Compound, Symmetry, Case, experiment, Method, "Calculated direct gap Eg,dir [eV]"
ordered In0.4Ga0.2Al0.4Sb, Imm2, -, -, HSE06@PBE, 1.004
SnZrPb2O6, Fm-3m, at 7.5 GPa, -, DFT-PBE, 2.611
CsCl-type caesium bromide, Pm-3m, -, "band gap = 7.3 eV (CsCl type, mostly low-temperature values)", vdW-DF-C09, 4.801
PtSnS2Se2, P-3m1, -, -, HSE06@PBE, 1.550
wurtzite aluminium arsenide, P6_3mc, "(10-10) biaxial strain, ε∥ = -3%, ε⊥ = 0", unstrained AlAs (phase not stated): smallest direct gap = 3.13 eV (4 K), PBE0, 3.116
ordered CaZr0.5Ti0.5O3, P4/mmm, -, -, GW (G0W0 from PBE), 4.190
ordered Mg0.25Cd0.75O, P-43m, -, -, HSE06@PBE, 1.716
cubic ScPb2TaO6, Fm-3m, -, -, DFT-PBEsol, 2.512